1. In4LaPd2 (Pnma): DFT-r2SCAN electric field gradient V_zz at La 6.80 ×10²¹ V/m², η_Q(La) 0.95, La quadrupolar coupling constant C_Q (absolute value) 33.8 MHz, highest ν_NQR(La) 6.55 MHz
2. AcClCrO4 (C2/m): DFT-r2SCAN electric field gradient V_zz at Cl 2.65 ×10²¹ V/m², η_Q(Cl) 0.16, Cl quadrupolar coupling constant C_Q (absolute value) 5.24 MHz, highest ν_NQR(Cl) 2.63 MHz
3. CCl3Gd3 (I4132): DFT-r2SCAN electric field gradient V_zz at Gd 12.2 ×10²¹ V/m², η_Q(Gd) 0.83, Gd quadrupolar coupling constant C_Q (absolute value) 376 MHz, highest ν_NQR(Gd) 209 MHz, electric field gradient V_zz at C -0.18 ×10²¹ V/m², η_Q(C) 0.57
4. V2PdN (Pmmn): DFT-r2SCAN electric field gradient V_zz at N -0.41 ×10²¹ V/m², η_Q(N) 0.46, N quadrupolar coupling constant C_Q (absolute value) 0.203 MHz, highest ν_NQR(N) 0.176 MHz